Computed values

Crystal & Space group & Case & Functional & Result \\
\hline
Sr$_{0.257}$Pb$_{0.743}$Te & Fm$\bar{3}$m & random mixed crystal & r2SCAN+rVV10 & average Pb–Te nearest-neighbor distance 3.26 Å; average Sr–Te nearest-neighbor distance 3.30 Å \\
Zn$_{0.133}$Pb$_{0.867}$Se & Fm$\bar{3}$m & random mixed crystal & r2SCAN+rVV10 & average Pb–Se nearest-neighbor distance 3.08 Å; average Zn–Se nearest-neighbor distance 2.92 Å \\
Y3In3WO12 & R-3 & random alloy & r2SCAN & average Y–O nearest-neighbor distance 2.29 Å; average In–O nearest-neighbor distance 2.22 Å \\
Ba$_{1.9}$Sr$_{1.1}$V$_2$O$_8$ & R$\bar{3}$m & random mixed crystal & r2SCAN & average Sr–O nearest-neighbor distance 2.76 Å; average Ba–O nearest-neighbor distance 2.84 Å \\
Gd$_{0.25}$Lu$_{0.75}$TaO$_4$ & P2/c & random mixed crystal & r2SCAN & average Lu–O nearest-neighbor distance 2.34 Å; average Gd–O nearest-neighbor distance 2.39 Å \\
Bi$_{1.5}$Ca$_{0.5}$Ru$_2$O$_7$ & Fd$\bar{3}$m & random mixed crystal & r2SCAN & average Ca–O nearest-neighbor distance 2.49 Å; average Bi–O nearest-neighbor distance 2.48 Å \\
Mo$_3$Si$_{0.5}$Ga$_{0.5}$ & Pm$\bar{3}$n & random mixed crystal & r2SCAN & average Mo–Si nearest-neighbor distance 2.74 Å; average Mo–Ga nearest-neighbor distance 2.76 Å \\
LaIn$_{0.375}$Y$_{0.625}$O$_3$ & Pnma & random mixed crystal & r2SCAN & average Y–O nearest-neighbor distance 2.25 Å; average In–O nearest-neighbor distance 2.19 Å \\